Calculated properties

r²SCAN predicts that an In atom (bonded to 5 O; 3.44 Å from the defect) at interstitial H (charge +1; as a hydroxyl; nearest metals Zn at 2.5 Å, In at 2.6 Å, Ga at 2.6 Å, Zn at 2.6 Å and Zn at 2.8 Å) in amorphous InGaZnO4 of low density (4.75 g/cm³) (remark: not checked against measurements; a learned potential made the glass; includes a lasting rearrangement of the glass; without the cell's charged background, about 0.2 eV higher per unit of positive charge; with the core hole its sign may differ) has an initial-state In 1s binding energy relative to the average for indium in the defect-free film of 0.65 eV and an initial-state chemical shift of the In 1s XPS binding energy from the same atom's defect-free value of 0.13 eV.